Calculated properties

| Formula | Space group | System | Functional | Remark | Result |
|---|---|---|---|---|---|
| NbMo3Al2C2 | No. 156 | - | r2SCAN meta-GGA | - | electronic density of states near the Fermi level (within about 0.4 eV) 0.481 states/eV per atom |
| Nb5Si3 | No. 69 | - | HSE06 hybrid DFT | - | electronic density of states near the Fermi level (within about 0.4 eV) 0.313 states/eV per atom |
| LiY | No. 65 | - | WC | - | electronic density of states near the Fermi level (within about 0.4 eV) 1.237 states/eV per atom |
| FePdP | P4/nmm | As substituting for P, 1 in 8 | HSE06 hybrid DFT | doubtful: the cells may be in different spin or electronic states, so their differences needn't come from the stated change | electronic density of states near the Fermi level (within about 0.4 eV) 0.367 states/eV per atom |
| LiCdTi2Al2Ga2 | No. 42 | - | HSE06 hybrid DFT | - | electronic density of states near the Fermi level (within about 0.4 eV) 0.297 states/eV per atom; excess enthalpy over a mechanical mixture of Pmm2 CdTiAlGa and Pmm2 LiTiAlGa 6.752 meV/atom |
| ScMo2Al2In2 | No. 44 | - | r2SCAN meta-GGA | - | electronic density of states near the Fermi level (within about 0.4 eV) 0.497 states/eV per atom; G_Hill 72.74 GPa; Young's modulus (Voigt–Reuss–Hill average) 184.4 GPa; excess enthalpy over a mechanical mixture of I4/mmm ScMo2Al4 and I4/mmm ScMo2In4 42.15 meV/atom; isotropic Poisson ratio (VRH) 0.268; longitudinal sound velocity v_l (polycrystalline) 5.827 km/s |
| TaNi2AlGe2 | No. 107 | - | DFT (PBEsol) | - | electronic density of states near the Fermi level (within about 0.4 eV) 0.415 states/eV per atom; maximum phonon frequency at Γ (simulation cell) 324.5 1/cm |
| PtPd4Cu3 | Pmma | neutral Pd-on-Pt antisite, 32-atom cell | HSEsol | - | electronic density of states near the Fermi level (within about 0.4 eV) 0.459 states/eV per atom |
| LaRh2P2 | No. 129 | neutral lanthanum vacancy, supercell of 40 atoms | TASK | - | electronic density of states near the Fermi level (within about 0.4 eV) 0.512 states/eV per atom |
| PdAu3In | No. 15 | aluminum incorporated on the indium sublattice, 1 out of 6 | DFT (PBEsol) | - | electronic density of states near the Fermi level (within about 0.4 eV) 0.295 states/eV per atom |
| Nb2C | No. 60 | molybdenum incorporated on the niobium sublattice, 1 out of 16 | DFT (PBEsol) | - | electronic density of states near the Fermi level (within about 0.4 eV) 0.483 states/eV per atom |
| Sn2Pt3S3Se7 | No. 156 | - | r2SCAN meta-GGA | - | electronic density of states near the Fermi level (within about 0.4 eV) 0.114 states/eV per atom |
| NbMoPt14 | No. 123 | neutral interstitial nitrogen atom, supercell of 32 atoms | HSEsol | - | electronic density of states near the Fermi level (within about 0.4 eV) 0.558 states/eV per atom |
| NbCo5 | No. 216 | neutral cobalt vacancy (16-fold site), supercell of 24 atoms | HSE06 hybrid DFT | - | electronic density of states near the Fermi level (within about 0.4 eV) 0.364 states/eV per atom; degree of spin polarisation around E_F -13.02 %; total magnetization of the cell 29.78 Bohr magnetons; highest spin moment of any atom 1.940 Bohr magnetons |
| Co2Al2Si | No. 164 | cadmium incorporated on the aluminum sublattice, 1 out of 12 | optB86b-vdW | - | electronic density of states near the Fermi level (within about 0.4 eV) 0.608 states/eV per atom |
| PtCu | No. 26 | - | r2SCAN meta-GGA | - | electronic density of states near the Fermi level (within about 0.4 eV) 0.653 states/eV per atom |
| Y3Co3In | No. 63 | - | r2SCAN+rVV10 | - | electronic density of states near the Fermi level (within about 0.4 eV) 0.846 states/eV per atom; degree of spin polarisation around E_F -26.96 %; highest spin moment of any atom 1.328 Bohr magnetons |
| ZrTi2In5 | I4/mmm | neutral In vacancy (next to 6 In, 4 Ti and 2 Zr), 32-atom cell | HSE06 hybrid DFT | - | electronic density of states near the Fermi level (within about 0.4 eV) 0.461 states/eV per atom |
| Hf8C5N3 | No. 166 | - | r2SCAN meta-GGA | - | electronic density of states near the Fermi level (within about 0.4 eV) 0.191 states/eV per atom |
| TiNbMo2 | Fm-3m | neutral Mo-on-Ti antisite, 32-atom cell | DFT (PBEsol) | - | electronic density of states near the Fermi level (within about 0.4 eV) 1.046 states/eV per atom |
| CsKMgPb | Ama2 | Na substituting for K, 1 in 8 | DFT (PBEsol) | - | electronic density of states near the Fermi level (within about 0.4 eV) 0.533 states/eV per atom |
| TaS2 | No. 166 | magnesium incorporated on the tantalum sublattice, 1 out of 8 | HSE06 hybrid DFT | doubtful | electronic density of states near the Fermi level (within about 0.4 eV) 0.301 states/eV per atom |
| Pt4Se3S | Pm-3m | - | r2SCAN meta-GGA | - | electronic density of states near the Fermi level (within about 0.4 eV) 0.474 states/eV per atom; G_Hill 39.08 GPa; Young's modulus (Voigt–Reuss–Hill average) 107.8 GPa; isotropic Poisson ratio (VRH) 0.380; longitudinal sound velocity v_l (polycrystalline) 4.032 km/s; S-wave velocity of the polycrystalline material 1.775 km/s |
| Yb2Pd2In | P4/mbm | neutral Pd vacancy, 40-atom cell | r2SCAN meta-GGA | doubtful: the average over energy may be far from the value at the Fermi level itself, and can even change the other way | electronic density of states near the Fermi level (within about 0.4 eV) 5.121 states/eV per atom |